DFT results

According to optB88-vdW, the (110) surface of CaYAuSn in F-43m (5.2 Å film) (remark: doubtful: it includes the strain energy of another functional's geometry) has an E_surf of 0.8 J m⁻².
At the r2SCAN level, Cl_S in AgPd2S3 in P-3m1 (sublattice concentration 1/18) shows a ΔE_sub of -0.4 eV.
According to PBEsol, a (001) film of CdSn4Se5 (about 15 Å thick ({100} on the underlying cubic axes)) has a work function Φ of 4.3 eV.
At the r2SCAN+D3(BJ) level, Sn3TiSAsSe6 in Pm (middle dopant pair) shows a N(E) within ~0.4 eV of E_F of 0.241 states/eV per atom.
According to HISS+SOC, the HfCu2Tl2Se4(010) surface in C2/m (3.8 Å thin film) has a calculated direct gap E_g,dir of 2.114 eV.
According to r2SCAN, Al_Ga in GaTi3 in Pm-3n (sublattice concentration 1/8) has a ΔE_sub of 0.4 eV.
According to r2SCAN, Si substituting for Al in Pt3Al in I4/mcm (1 in 8) has a ΔE_sub of 1.0 eV.
At the PBE0 level, Co_Sb (site 1 of 3) in SbTe in P-3m1 (sublattice concentration 1/18) (remark: doubtful) shows a calculated energy gap between occupied and unoccupied states of 0.000 eV, a cell spin magnetic moment of 0.500 Bohr magnetons and a largest local magnetic moment (spin contribution) of 1.205 Bohr magnetons.
At the BEEF-vdW level, Mn substituting for Cu (site 2 of 3) in Y6PdCu5 in Cmmm (1 in 15) shows a N(E) within ~0.4 eV of E_F of 0.777 states/eV per atom, a spin polarization around the Fermi energy of -7.77 %, a cell spin magnetic moment of 3.4 Bohr magnetons and a largest local magnetic moment (spin contribution) of 3.590 Bohr magnetons.
At the HSE06 level, the Al2Mo3Ti3(10-10) surface in R32 (10.2 Å thin film) shows a calculated bandgap of 0.0 eV.
At the SevenNet-l3i5 (machine-learned potential) level, a neutral Sc vacancy (next to 1 As, 2 Bi and 3 Se) in Sc4BiAsSe2 in P2/m (32-atom cell, from the pure elements) shows a formation energy E_f of 1.8 eV.
According to r2SCAN, Ga4Se3Te3 in Cm has an enthalpy of formation of -0.5 eV atom⁻¹.
At the MS-B86bl level, a (010) slab of Pd3La3Ge (thickness t ≈ 9 Å (ordered-cell indices), Lu substitution at the outermost La sites) shows a work function Φ of 3.3 eV.
According to evGW0@r2SCAN, Sn3Mg4Ge3O16 in P3m1 has a calculated widest gap in the density of states around E_F of 5.023 eV and a calculated energy gap between occupied and unoccupied states of 5.023 eV.
According to SOGGA11, Ru substituting for Ir in CaIr2RhAl4 in R-3m (25% Ru) has a N(E) within ~0.4 eV of E_F of 0.263 states/eV per atom.
At the TASK level, S_O (next to 2 H and 1 Se) in CaH4SeO6 in C2/c (sublattice concentration 1/12) shows a strong optical absorption onset E_onset at 10 μm⁻¹ of 5.960 eV, a reflectance at 589 nm of 6.098 %, a refractive index n (λ = 589 nm) of 1.656, an Im(ñ) at 589 nm of 0.000, a refractive index n (λ = 193 nm) of 2.111 and an Im(ñ) at 193 nm of 0.340.